DFT results

crystal & space group & system & theory & remark & result \\
\hline
(100) NbSe$_{4}$ surface & P4/mcc, tetragonal & 5.9 Å thick film & HSE06 & doubtful & EA 4.39 eV \\
(001) TiScSi surface & P4/nmm, tetragonal & 14.3 Å thick film & vdW-DF-cx & - & E$_{surf}$ 1.32 J/m2 \\
(10$\bar{1}$0) Zn$_{5}$Au surface & P$\bar{6}$2m, hexagonal & 16.5 Å thick film & r2SCAN & - & E$_{surf}$ 1.01 J/m2 \\
(100) CoTe$_{2}$ surface & C2/m, monoclinic & 9.6 Å thick film & r2SCAN & - & nearest-neighbor distance averaged over all atoms 2.485 angstrom; slab thickness between the outermost nuclei 8.233 angstrom; shortest interatomic distance 2.425 angstrom \\
(11$\bar{2}$0) CuKSe surface & P6$_{3}$/mmc, hexagonal & 4.1 Å thick film & PET-OMAD-S (machine-learned potential) & - & E$_{surf}$ 0.35 J/m2 \\
V$_{5}$TaSi$_{2}$ & P$\bar{4}$m2, tetragonal & - & r2SCAN & - & K$_{0}$ 203 GPa \\
Ga$_{3}$B$_{2}$P$_{3}$Sb$_{2}$ & R3m, rhombohedral & aluminum substituting for gallium (next to 3 P), 16.7% Al doping & r2SCAN & - & unit-cell parameter a 3.793 angstrom; cell length c 47.26 angstrom; doped-site bond distance d$_{avg}$, averaged over the 3 nearest neighbours 2.345 angstrom; relative change in volume per atom 0.239 % \\
Fe3Co2Ni & P4mm & - & MEAM (force field) & without LO-TO splitting & top zone-centre optical mode 291 cm⁻¹ \\